First-principles data

A substitutional W dopant (W_C) in cubic diamond (carbon) (charge +1, spin 1/2, about D2d symmetry, nucleus: C with 4 C at 1.52 to 1.54 Å, 5.06 Å from the atom with the most spin, mean of 8 alike) was studied in r2SCAN on HSE06 geometries (remark: in a test radical the isotropic part was over 25% off the all-electron value), where its isotropic ¹³C hyperfine coupling a equals 1.62 MHz and its axial ¹³C hyperfine coupling b (A∥ = a + 2b) equals 0.18 MHz.